DFT results

r2SCAN meta-GGA predicts that La5Rh2 (space group C2/c) has a mean La Bader volume of 29.9 Å3 and a mean Rh Bader volume of 31.8 Å3.
r2SCAN meta-GGA predicts that LaCH (space group C2/m) has a mean La Bader volume of 22.3 Å3, a mean C Bader volume of 15.2 Å3 and a mean H Bader volume of 11.3 Å3.
r²SCAN+rVV10 predicts that Ra(OH)Br·2H2O (space group P4/nmm) has a mean Ra Bader volume of 28.9 Å3, a mean O Bader volume of 16.6 Å3, a mean H Bader volume of 1.8 Å3 and a mean Br Bader volume of 38.5 Å3.
r²SCAN+rVV10 predicts that BS2F3 (space group C2/c) has a mean B Bader volume of 1.4 Å3, a mean S Bader volume of 27.0 Å3 and a mean F Bader volume of 17.2 Å3.
r²SCAN+rVV10 gives Tl4SeS2 (space group Cmcm) a mean Tl Bader volume of 29.0 Å3, a mean Se Bader volume of 32.0 Å3 and a mean S Bader volume of 28.6 Å3.
r2SCAN meta-GGA gives Sn2Ti5Sb (space group Pbam) a mean Ti Bader volume of 13.3 Å3, a mean Sn Bader volume of 27.7 Å3 and a mean Sb Bader volume of 27.8 Å3.
r2SCAN meta-GGA gives Sc6Rh2Au (space group Immm) a mean Sc Bader volume of 14.4 Å3, a mean Rh Bader volume of 29.3 Å3 and a mean Au Bader volume of 38.2 Å3.
r2SCAN meta-GGA predicts that EuRu2Si2 (space group I4/mmm) has a mean Eu Bader volume of 18.0 Å3, a mean Ru Bader volume of 19.7 Å3 and a mean Si Bader volume of 14.8 Å3.
r2SCAN meta-GGA predicts that Ca6PN2Br3 (space group C2/m) has a mean Ca Bader volume of 13.8 Å3, a mean P Bader volume of 36.0 Å3, a mean N Bader volume of 22.6 Å3 and a mean Br Bader volume of 35.5 Å3.
r2SCAN meta-GGA predicts that LaYPd2Ga2 (space group P-3m1) has a mean La Bader volume of 23.0 Å3, a mean Y Bader volume of 15.0 Å3, a mean Pd Bader volume of 25.0 Å3 and a mean Ga Bader volume of 20.0 Å3.
r2SCAN meta-GGA predicts that K3Ti(O2)2F3 (space group Cmcm) has a mean K Bader volume of 19.1 Å3, a mean Ti Bader volume of 6.7 Å3, a mean O Bader volume of 14.5 Å3 and a mean F Bader volume of 15.6 Å3.
r2SCAN meta-GGA gives Ce3Si2 (space group P4/mbm) a mean Ce Bader volume of 25.1 Å3 and a mean Si Bader volume of 26.8 Å3.
r2SCAN meta-GGA predicts that Al5La (space group P6/mmm) has a mean La Bader volume of 23.9 Å3 and a mean Al Bader volume of 19.2 Å3.
r2SCAN meta-GGA predicts that TaTeO5 (space group P1) has a mean Ta Bader volume of 9.4 Å3, a mean Te Bader volume of 11.3 Å3 and a mean O Bader volume of 13.2 Å3.
r2SCAN meta-GGA gives Na2GaBS4 (space group I-4) a mean Na Bader volume of 9.8 Å3, a mean Ga Bader volume of 12.6 Å3, a mean B Bader volume of 3.9 Å3 and a mean S Bader volume of 30.3 Å3.
r2SCAN meta-GGA gives Cd2TeO5 (space group C2/c) a mean Cd Bader volume of 14.8 Å3, a mean Te Bader volume of 8.6 Å3 and a mean O Bader volume of 13.0 Å3.
r2SCAN meta-GGA gives Y4GeSe3 (space group Cmmm) a mean Y Bader volume of 16.1 Å3, a mean Ge Bader volume of 34.0 Å3 and a mean Se Bader volume of 32.4 Å3.
r2SCAN meta-GGA predicts that NiAsP (space group Pmn21) has a mean Ni Bader volume of 11.0 Å3, a mean As Bader volume of 17.4 Å3 and a mean P Bader volume of 16.5 Å3.
r2SCAN meta-GGA predicts that PtLa2Si3 (space group Fmmm) has a mean La Bader volume of 22.0 Å3, a mean Pt Bader volume of 27.4 Å3 and a mean Si Bader volume of 20.3 Å3.
r2SCAN meta-GGA gives Zn4Co2Sc (space group I4/mmm) a mean Sc Bader volume of 11.2 Å3, a mean Co Bader volume of 13.4 Å3 and a mean Zn Bader volume of 14.7 Å3.
r2SCAN meta-GGA predicts that In2Ag2La2Ba (space group R-3m) has a mean Ba Bader volume of 31.4 Å3, a mean La Bader volume of 28.0 Å3, a mean Ag Bader volume of 31.0 Å3 and a mean In Bader volume of 34.8 Å3.
r2SCAN meta-GGA gives Y8As4PSe3 (space group R-3m) a mean Y Bader volume of 15.7 Å3, a mean As Bader volume of 33.1 Å3, a mean P Bader volume of 32.4 Å3 and a mean Se Bader volume of 32.2 Å3.
r2SCAN meta-GGA predicts that Ti4MoN4 (space group I4/m) has a mean Ti Bader volume of 8.5 Å3, a mean Mo Bader volume of 17.0 Å3 and a mean N Bader volume of 10.7 Å3.
r2SCAN meta-GGA predicts that Ti5WRh4 (space group P4/mmm) has a mean Ti Bader volume of 9.6 Å3, a mean W Bader volume of 21.1 Å3 and a mean Rh Bader volume of 20.1 Å3.
r2SCAN meta-GGA predicts that La2Ni3PdSb4 (space group P-4m2) has a mean La Bader volume of 22.3 Å3, a mean Ni Bader volume of 15.5 Å3, a mean Pd Bader volume of 20.1 Å3 and a mean Sb Bader volume of 24.4 Å3.
r²SCAN+rVV10 gives C14H20N2O4 (space group C2/c) a mean C Bader volume of 8.6 Å3, a mean H Bader volume of 5.6 Å3, a mean O Bader volume of 17.0 Å3 and a mean N Bader volume of 12.2 Å3.
r2SCAN meta-GGA gives TiHfO4 (space group P2/c) a mean Hf Bader volume of 9.7 Å3, a mean Ti Bader volume of 6.9 Å3 and a mean O Bader volume of 11.6 Å3.
r²SCAN+rVV10 gives Sr8P5Te (space group I-4) a mean Sr Bader volume of 20.1 Å3, a mean P Bader volume of 40.1 Å3 and a mean Te Bader volume of 45.6 Å3.
r2SCAN meta-GGA gives VGaAl (space group Cmmm) a mean V Bader volume of 12.5 Å3, a mean Ga Bader volume of 20.6 Å3 and a mean Al Bader volume of 12.9 Å3.
r²SCAN+rVV10 predicts that PbCaGeBr6 (space group P-31c) has a mean Ca Bader volume of 13.7 Å3, a mean Pb Bader volume of 25.6 Å3, a mean Ge Bader volume of 17.4 Å3 and a mean Br Bader volume of 38.9 Å3.
r²SCAN+rVV10 predicts that SrAu2Br8 (space group I422) has a mean Sr Bader volume of 19.5 Å3, a mean Au Bader volume of 21.8 Å3 and a mean Br Bader volume of 33.6 Å3.
r2SCAN meta-GGA predicts that AgPt3Fe2 (space group P4/mmm) has a mean Fe Bader volume of 9.8 Å3, a mean Pt Bader volume of 17.9 Å3 and a mean Ag Bader volume of 14.9 Å3.